Calculated properties

HSE06-D3(BJ)//r²SCAN+rVV10 gives the reaction Si-H* + Sn(NMe2)4 → Si-Sn(NMe2)3* + HNMe2 (ligand exchange on a hydrogen-ended surface) on 2×1-reconstructed Si(100) with each dimer atom terminated by one H (slab model with a 1.18 nm² lateral cell) (remark: not checked against measurements) an activation barrier from the adsorbed state of 0.50 eV, a ΔE‡ measured from the infinitely separated reactants of -0.30 eV, a backward barrier from the adsorbed products of 1.23 eV and an energetic span δE, max(E_j − E_i) with state j after state i, desorption included of 0.50 eV.

PBEsol (partly with r²SCAN force constants) + T-matrix and Boltzmann transport gives a Ta-for-Al substitution (Ta(Al)) in cubic aluminum phosphide (neutral charge state, spin moment 2 μ_B, defect density 1×10²⁰ cm⁻³) (remark: the same calculation in r2SCAN missed its lab check; leaves out scattering by the defect's spin or reorientation) a lattice thermal conductivity κ_L at 200 K of 42.9 W/m-K, a lattice thermal conductivity κ_L at 400 K of 25.8 W/m-K and a lattice thermal conductivity κ_L at 600 K of 18.5 W/m-K.

r²SCAN+rVV10 predicts that (Be, Ti)-codoped w-AlN with Be on 12.5% and Ti on 12.5% of cation sites (σ = 0, single SQS configuration, Al36Be6Ti6N48) has a mean Al charge state from Bader partitioning, positive for electron loss of 2.50 e, a mean Ti charge state from Bader partitioning, positive for electron loss of 2.04 e, a mean Be charge state from Bader partitioning, positive for electron loss of 1.73 e and a mean N charge state from Bader partitioning, positive for electron loss of -2.35 e.

r²SCAN+rVV10 gives bis(cyclopentadienyl)cobalt adsorbed on SiOCH model surface of methylated a-SiO2 (2.8 Si-CH3/nm², 1.4 OH/nm²) (1.45 nm² of surface per supercell) (remark: one patch of a glass that a learned potential made; the slab may have a lower form) a nearest-neighbour distance from the molecule's Co to surface H of 2.72 angstrom and a net Bader charge of the adsorbed molecule of 0.03 e.

HSE06 on r²SCAN+rVV10 geometries predicts that Hf0.5Zr0.5O2 in the tetragonal P42/nmc phase with 6.25% germanium substitution on the cation sublattice (σ = 0, single SQS configuration, Hf15Zr15Ge2O64) (remark: not checked against measurements) has a computed electronic band gap (counting any defect levels) of 5.94 eV.

r²SCAN-D4//ωB97X-D3(BJ) predicts that the Br⁻ + ReBr3⁺ ion-pair channel of gas-phase ReBr4 under electron impact (remark: not checked against measurements) has a thermochemical onset at 0 K of 7.38 eV.

rev-vdW-DF2 gives an ordered monolayer of the carboxylic acid C12H24O2 (R-COOH → RCOO* + ½ H2, R = undecyl) on clean Mo(110) (1-molecule cell, 4.77 molecules/nm²) (remark: this kind of calculation missed its lab check; such tilts were far too large; a carboxylate has bent over, and binds through its carbon too) a tilt angle of the tails relative to the surface normal of 35 deg.

scalar-relativistic Hartree-Fock gives a single gas-phase pair of neutral Rh and Re atoms (lowest electronic state found, relative to the separated-atom limit) (remark: not checked against measurements) an interaction energy ΔE_int at 0.4 Å of 7632.7 eV, an interaction energy ΔE_int at 0.45 Å of 5286.9 eV, an interaction energy ΔE_int at 0.5 Å of 3732.5 eV, an interaction energy ΔE_int at 0.6 Å of 2008.0 eV, an interaction energy ΔE_int at 0.7 Å of 1149.6 eV and an interaction energy ΔE_int at 0.8 Å of 669.9 eV.

r2SCAN meta-GGA gives a complex of chlorine with a Si dangling bond (back-bonded to 2 Si + 1 O) in the near-interface region of HfO2 on Si(001) (0.5 Å beneath the top (001) surface of Si in contact with HfO2, interface 1) (remark: one site in one model; shallow levels aren't counted; a lower structure may be missing; the passivant also bonds to other atoms) an equilibrium charge state for any Fermi level position in the Si gap of 0.00 e.

HSE06 on r²SCAN+rVV10 geometries gives an unsupported 3-cation-layer HfO2 (110) slab cleaved from the monoclinic P21/c phase (unpassivated) (remark: this method missed its lab check; it may have no barrier to the lower form; only metastable; the k-mesh can miss a band edge) an ionisation potential from the bulk valence band maximum at the higher-vacuum-level face of 6.80 eV and an ionisation potential from the bulk valence band maximum at the lower-vacuum-level face of 6.68 eV.

LAK on r²SCAN geometries gives InGaZnO4:Nb (R3m) at a doping concentration of 7.7×10²⁰ cm⁻³ (6.25% of Zn replaced) (gallium and zinc occupying different crystal layers, neutral dopant superlattice, r2SCAN cell parameters of the undoped host, SOC excluded) (remark: not checked against measurements; dopant states pin the Fermi level, so the carrier count is an estimate) a mean energy of the lowest majority-spin Nb d level in the conduction band (above the valence band edge) of 3.18 eV, a bottom of the lowest majority-spin Nb d level in the conduction band (above the valence band edge) of 3.17 eV, a top of the lowest majority-spin Nb d level in the conduction band (above the valence band edge) of 3.19 eV, an occupation of the lowest majority-spin Nb d state in the CB of 82 % and a share on Nb of the lowest majority-spin Nb d level in the conduction band of 75 %.

rev-vdW-DF2//r²SCAN+rVV10 predicts that the reaction Mo(PhEt)2 → Mo(PhEt)* + PhEt* (Mo(PhEt)2 = bis(ethylbenzene)molybdenum) at a full inhibitor layer of bis(dimethylamino)dimethylsilane (bound by SiMe2(NMe2)2 → SiC4H12N* + C2H6N*; 1.1 per nm²), less one molecule per cell, on clean (100)-oriented TiN surface (1.78 nm² of surface per supercell) (remark: not checked against measurements; a structure isn't fully relaxed; from a constrained structure, not a true saddle) has a transition-state level, with the zero of energy at the separated reactants of -0.91 eV and a transition-state energy difference between the inhibited and uninhibited surfaces (inhibited − uninhibited, each at its best site) of -1.12 eV.

r2SCAN meta-GGA predicts that an O atom (bonded to 3 In; 3.86 Å from the defect) at interstitial H (charge +1; as a hydroxyl; nearest metals In at 2.7 Å, In at 2.7 Å, In at 2.8 Å, In at 3.2 Å and Ga at 3.4 Å) in amorphous In-Ga-Zn oxide (In:Ga:Zn = 2:1:1) (remark: such values missed their lab check; a learned potential made the glass) has a C_Q (e²qQ/h) of ¹⁷O of 4.14 MHz and an EFG asymmetry parameter η of 0.17.

r²SCAN + Boltzmann transport with electron-phonon scattering gives NaTl-type LiGa (remark: this method missed its lab check on Hall coefficients for a constant mean free path) an ordinary Hall coefficient R_0 in the weak-field limit at 295 K (negative for electron-like carriers) of 174 ×10⁻¹⁰ m³/C and a μ_Hall (T = 295 K, e-ph scattering only) of 460 cm²/Vs.

r²SCAN+rVV10 gives the 180° DW on (10-10) in wurtzite-type SiC (zigzag inversion domain wall, IDB* model) a ⟨d(Si)⟩ in the domain interior of 1.885 angstrom, a mean Si bond length at the domain wall of 1.876 angstrom and a mean bond length of Si at the moving wall's transition state of 1.866 angstrom.

r²SCAN+rVV10//rev-vdW-DF2 gives a (111) slab of Rh2Si (space group Pnma, No. 62) (outer planes as cut: Rh/Rh/Rh/Rh at depths of 0.0/0.1/0.3/0.5 Å, axes: 5.5 × 3.9 × 7.4 Å) (remark: not checked against measurements) a specific surface energy (at mid-range chemical potentials) of 2.71 J/m2.

DFT-LDA gives monoclinic HfO2 (P21/c) alloyed with Si at 6.25% of the metal sites (lattice-matched to the polar phase's (001) plane under 0% biaxial strain, own minimum-energy orientation, cation disorder from a single Hf30Si2O64 SQS) (remark: not checked against measurements) a total energy difference with respect to the Pca2_1 ferroelectric film of -15.1 meV per formula unit.

ωB97X-D3(BJ) gives gaseous GaMe(OH)⁻ (singlet, anion of: hydroxo(methyl)gallium) a Ga–C distance of 2.077 angstrom, a Ga–O distance of 1.913 angstrom and a C–Ga–O angle of 95 deg.

HISS gives a Ge3≡Ge• dangling bond near the Al2O3/Ge(001) interface (0.6 Å into the Ge from interface 2, the lower (001) face of Ge against Al2O3, total charge +1, reaction: Ge-H + H on an anion → bare Ge + H2) (remark: one path at one site in one model; the path dips below its start; the reactants have a lower arrangement; not checked against measurements) an initial-state energy relative to the isolated neutral dangling bond, gas-phase H2 and a hole at the Ge valence-band maximum of -2.14 eV.

scalar-relativistic LDA gives an isolated pair of neutral Al and La atoms (lowest electronic state found, head-on collision, by centre-of-mass energy) (remark: not checked against measurements) an apsis of the collision at 1000 eV of 0.549 angstrom and an apsis of the collision at 3000 eV of 0.3708 angstrom.

detailed balance with unit sticking on RPBE//rev-vdW-DF2 gives Br(ads) on Al3Sc(111), Al/Sc-terminated (remark: the same calculation in rev-vdW-DF2 missed its lab check on binding energies) a log10 of the rate constant for desorption in s⁻¹ at 200 °C of -18.0, a log10 of the rate constant for desorption in s⁻¹ at 300 °C of -12.4 and a log10 of the rate constant for desorption in s⁻¹ at 400 °C of -8.6.

rev-vdW-DF2 gives the reaction 1/2 [NiCl2]2(g) + 3 SiH3N(CH3)2(g) → NiSi2(s) + 3 CH3NCH2(g) + SiCl2(g) + 6 H2(g) (remark: this method missed its lab check, putting depositions too far uphill) an electronic energy of reaction of 1.93 eV, a ΔG at 200 °C with each gas at 1 bar of -2.51 eV, a ΔG at 300 °C with each gas at 1 bar of -3.27 eV and a ΔG at 400 °C with each gas at 1 bar of -4.05 eV.

harmonic transition-state theory on optB88-vdW//rev-vdW-DF2 predicts that the reaction Al(CH3)2ClF* → Al(CH3)2F* + Cl* on Al-terminated Al3Ti(110) (remark: the same calculation in rev-vdW-DF2 missed its lab check on barriers) has a log10 k_fwd (s⁻¹) at 200 °C of 7.1, a log10 k_fwd (s⁻¹) at 300 °C of 8.0, a log10 k_fwd (s⁻¹) at 400 °C of 8.7 and a log10(k_rev/s⁻¹) at 300 °C, per site at unit coverages of 10.5.

scalar-relativistic CCSD(T) gives a single gas-phase pair of neutral O and Ga atoms (lowest electronic state found, relative to the separated-atom limit) (remark: not checked against measurements) an interaction energy ΔE_int at 0.125 Å of 11731.0 eV, an interaction energy ΔE_int at 0.15 Å of 8436.9 eV, an interaction energy ΔE_int at 0.2 Å of 4790.1 eV, an interaction energy ΔE_int at 0.25 Å of 3011.7 eV, an interaction energy ΔE_int at 0.35 Å of 1391.0 eV and an interaction energy ΔE_int at 0.4 Å of 955.3 eV.